DFT results

a Ge dangling bond (backed by three Ge) near the interface of GeO2 on Ge(111), 1.0 Å into the Ge from interface 1 / HSE (remark: one site in one model; one charge is only metastable; this method failed its lab check on Si and SiC) / transition level above valence band of Ge (+1/0): -0.23 eV / transition level below conduction band of Ge (+1/0): 0.89 eV / transition level above valence band of amorphous GeO2 (+1/0): 3.07 eV / transition level below conduction band of amorphous GeO2 (+1/0): 2.12 eV
substitutional N on a threefold-coordinated Ge site with three Ge neighbors near the Al2O3/Ge(001) interface, bottom interface Ge(001)/Al2O3, no. 2, 0.5 Å on the Ge side / TASK (remark: one site in one model; the same calculation in HSE06 missed its lab check) / transition level above valence band of Ge (0/-1): 0.63 eV